Simulation summary

| formula | functional | work of separation per unit area [J/m2] | smallest cross-interface atomic separation [Å] | interfacial dipole shift [eV] |
|---|---|---|---|---|
| RbSmO₂ (101̄4)/MgAs₄ (100) | r2SCAN+rVV10 | 0.571 | 1.90 | -1.43 |
| I4/mmm Ba2ZrO4(001) on F-43m GaSb(110) | r2SCAN+rVV10 | 0.269 | 3.56 | -0.456 |